DFT results

Calculations on a surface Hf atom (bonded to 4 O and 2 F, and to O of the adsorbate; 1.1 Å below the adsorbate-free surface's top heavy atom) beside intact adsorbed N2O on HfO2(001) (monoclinic, fluorinated, bridging F: 7.6 nm⁻²) (θ = 0.95 nm⁻²) with HSE06 ΔSCF on r2SCAN+rVV10 geometries (remark: its lab check passed, but had no case like this; one of several forms of this termination; the surface is metastable, as it has a lower form; less sure for a transition metal in a compound) yield a Hf 4f7/2 core-level shift with respect to the substrate line of 0.20 eV.